Computed values

bond scission of adsorbed CH2CCH2 that gives CH2CCH* and H* on iridium (211) | harmonic transition-state theory on r²SCAN+rVV10//rev-vdW-DF2 (remark: the same calculation in rev-vdW-DF2 missed its lab check on barriers) | log10(k_1/s⁻¹), forward step, T = 200 °C: 9.5 | log10(k_1/s⁻¹), forward step, T = 300 °C: 10.1 | log10(k_1/s⁻¹), forward step, T = 400 °C: 10.5 | log10 k_b (s⁻¹ per site, unit coverages) at 300 °C: 3.1 | log10 of the reactive sticking probability at 300 °C: 0.0
decomposition of adsorbed RuO(Me-amd) to adsorbed Ru(Me-amd) and adsorbed O on ruthenium (10-11), Me-amd: N,N'-dimethylacetamidinate | harmonic transition-state theory on optB88-vdW//rev-vdW-DF2 (remark: the same calculation in rev-vdW-DF2 missed its lab check on barriers) | log10(k_1/s⁻¹), forward step, T = 200 °C: 9.6 | log10(k_1/s⁻¹), forward step, T = 300 °C: 10.2 | log10(k_1/s⁻¹), forward step, T = 400 °C: 10.6 | log10 k_b (s⁻¹ per site, unit coverages) at 300 °C: 9.9
the reaction CHOH* → CH* + OH* on Mo(321) | harmonic transition-state theory on optB88-vdW//rev-vdW-DF2 (remark: the same calculation in rev-vdW-DF2 missed its lab check on barriers) | log10(k_1/s⁻¹), forward step, T = 200 °C: 11.2 | log10(k_1/s⁻¹), forward step, T = 300 °C: 11.6 | log10(k_1/s⁻¹), forward step, T = 400 °C: 11.9 | log10 k_b (s⁻¹ per site, unit coverages) at 300 °C: -9.8
Al–Cl bond cleavage in adsorbed Al(CH3CH(CH2)CH3)Cl to give adsorbed Al(CH3CH(CH2)CH3) and Cl on Al/Rh-terminated RhAl(110) | harmonic transition-state theory on optB88-vdW//rev-vdW-DF2 (remark: the same calculation in rev-vdW-DF2 missed its lab check on barriers) | log10(k_1/s⁻¹), forward step, T = 200 °C: 11.0 | log10(k_1/s⁻¹), forward step, T = 300 °C: 11.3 | log10(k_1/s⁻¹), forward step, T = 400 °C: 11.5 | log10 k_b (s⁻¹ per site, unit coverages) at 300 °C: 11.9
the reaction MoO(OH)* → MoO* + OH* on Mo/N-terminated β-Mo2N(001) | harmonic transition-state theory on rev-vdW-DF2 (remark: this method missed its lab check on barriers) | log10(k_1/s⁻¹), forward step, T = 200 °C: -2.5 | log10(k_1/s⁻¹), forward step, T = 300 °C: 0.2 | log10(k_1/s⁻¹), forward step, T = 400 °C: 2.1 | log10 k_b (s⁻¹ per site, unit coverages) at 300 °C: 11.8
the reaction SiN(CH3)2* + H* → HN(CH3)2* + Si* on Si-terminated MnP-type RhSi(011) (axes b < a < c) | harmonic transition-state theory on optB88-vdW//rev-vdW-DF2 (remark: the same calculation in rev-vdW-DF2 missed its lab check on barriers; only an estimate, as no saddle converged) | log10 of the site-normalized forward rate constant in s⁻¹ at unit coverages, 200 °C: 4.5 | log10 of the site-normalized forward rate constant in s⁻¹ at unit coverages, 300 °C: 6.0 | log10 of the site-normalized forward rate constant in s⁻¹ at unit coverages, 400 °C: 7.1 | log10 k_b (s⁻¹ per site, unit coverages) at 300 °C: 4.7
bond scission of adsorbed CH3NHCH2CH that gives CH3NHCH2C* and H* on nickel (111) | harmonic transition-state theory on RPBE//rev-vdW-DF2 | log10(k_1/s⁻¹), forward step, T = 200 °C: 9.5 | log10(k_1/s⁻¹), forward step, T = 300 °C: 10.2 | log10(k_1/s⁻¹), forward step, T = 400 °C: 10.7 | log10 k_b (s⁻¹ per site, unit coverages) at 300 °C: 7.7
reaction Rh(acac)* → Rh(CH3C(O)CHC(CH2)O)* + H* on Rh(111), acac: acetylacetonate | harmonic transition-state theory on r²SCAN+rVV10//rev-vdW-DF2 (remark: the same calculation in rev-vdW-DF2 missed its lab check on barriers; the slab's lower magnetic state isn't used) | log10(k_1/s⁻¹), forward step, T = 200 °C: 10.5 | log10(k_1/s⁻¹), forward step, T = 300 °C: 10.8 | log10(k_1/s⁻¹), forward step, T = 400 °C: 11.0 | log10 k_b (s⁻¹ per site, unit coverages) at 300 °C: 4.5
elementary step SiIOH* → SiOH* + I* on Si-terminated MoSi2(10-11) (hexagonal phase) | harmonic transition-state theory on optB88-vdW//rev-vdW-DF2 (remark: the same calculation in rev-vdW-DF2 missed its lab check on barriers; the saddle has no imaginary mode on a rigid slab; the barrier may be too low, as DFT didn't follow the whole path) | log10(k_1/s⁻¹), forward step, T = 200 °C: 10.0 | log10(k_1/s⁻¹), forward step, T = 300 °C: 10.7 | log10(k_1/s⁻¹), forward step, T = 400 °C: 11.1
elementary step cyclo[CH(SiI)CHCHCHCH]_ads → Cp_ads + SiI_ads at the silicon-terminated TaSi2(10-12) surface | harmonic transition-state theory on rev-vdW-DF2 (remark: this method missed its lab check on barriers; only an estimate, as no saddle converged) | log10(k_1/s⁻¹), forward step, T = 200 °C: 7.1 | log10(k_1/s⁻¹), forward step, T = 300 °C: 8.4 | log10(k_1/s⁻¹), forward step, T = 400 °C: 9.2 | log10 k_b (s⁻¹ per site, unit coverages) at 300 °C: 6.7
the reaction SiI2OC(CH3)(CHC(CH3)(O))* → acac* + SiI2* on Si-terminated PtSi(011) (axes b < a < c), acac: acetylacetonate | harmonic transition-state theory on RPBE//rev-vdW-DF2 (remark: a much lower path may exist) | log10(k_1/s⁻¹), forward step, T = 200 °C: -0.9 | log10(k_1/s⁻¹), forward step, T = 300 °C: 1.7 | log10(k_1/s⁻¹), forward step, T = 400 °C: 3.6 | log10 k_b (s⁻¹ per site, unit coverages) at 300 °C: 3.6
HCl(a) + O(a) → OH(a) + Cl(a) on Co(0001) | harmonic transition-state theory on RPBE//rev-vdW-DF2 (remark: the path may rise further; only an estimate, as no saddle converged) | log10 of the site-normalized forward rate constant in s⁻¹ at unit coverages, 200 °C: 9.3 | log10 of the site-normalized forward rate constant in s⁻¹ at unit coverages, 300 °C: 9.7 | log10 of the site-normalized forward rate constant in s⁻¹ at unit coverages, 400 °C: 10.0 | log10 k_b (s⁻¹ per site, unit coverages) at 300 °C: 0.5
scission of surface-bound CH3CH(CH2)NC(CH3)NC(CH2)CH2 into surface-bound CH3C(N)NC(CH2)CH2 and CH3CHCH2 on Cu(111) | harmonic transition-state theory on r²SCAN+rVV10//rev-vdW-DF2 (remark: the same calculation in rev-vdW-DF2 missed its lab check on barriers) | log10(k_1/s⁻¹), forward step, T = 200 °C: 0.5 | log10(k_1/s⁻¹), forward step, T = 300 °C: 2.9 | log10(k_1/s⁻¹), forward step, T = 400 °C: 4.5 | log10 k_b (s⁻¹ per site, unit coverages) at 300 °C: 4.9